| Compound | Case | Method | Remark | Mean ICOHP per N-Ir bond, added N with 3 Ir neighbors [eV] | Mean ICOBI per N–Ir bond, added N with 3 Ir neighbors |
|---|---|---|---|---|---|
| N-covered Ir(100) at a coverage of 3.4 N atoms/nm², starting from the clean surface | 1.18 nm^2 surface supercell | r2SCAN+rVV10 | a rebuilt layer, which a real surface needn't reach; from a provisional projection | -5.29 | 0.72 |